Computed values

When Sn on Hf's site next to interstitial O in monoclinic HfO2 (P21/c) (charge +1, spin 1/2, about C1 symmetry, nucleus: Hf with 8 O at 2.09 to 2.27 Å, 2.16 Å from the atom with the most spin) is calculated with r²SCAN on HSE06 geometries, the spin-up minus spin-down electron count in the atom's Voronoi cell is -0.013 electrons. When Cl on C's site next to Ga on Si's site in 4H-SiC (P63mc) (4H polytype, charge -1, spin 1/2, on the hexagonal site of C and the hexagonal site of Si, about C1 symmetry, nucleus: Si with 4 C at 1.89 Å and 1 Si at 2.63 Å, 2.63 Å from the atom with the most spin) is calculated with PBEsol on HSE06 geometries, the spin-up minus spin-down electron count in the atom's Voronoi cell is 0.052 electrons. When the titanium-gallium pair (TiZr–GaZr) in baddeleyite (ZrO₂) (charge 0, spin 1/2, about C1 symmetry, nucleus: Ti with 7 O at 1.85 to 2.48 Å, part of the defect, 1.96 Å from the atom with the most spin) is calculated with PBEsol on HSE06 geometries (remark: a lower, rearranged state exists), the spin-up minus spin-down electron count in the atom's Voronoi cell is -0.029 electrons. We ran PBEsol on HSE06 geometries on the oxygen-tellurium pair (Oᵢ–Te_Si) in c-Si (charge +1, spin 1/2, about Cs symmetry, nucleus: Si with 4 Si at 2.35 to 2.36 Å, 5.75 Å from the atom with the most spin, mean of 2 alike, the lower in isotropic coupling's size of 2 such) (remark: probably depends on the cell's size) and found that its spin-up minus spin-down electron count in the atom's Voronoi cell is 0.007 electrons.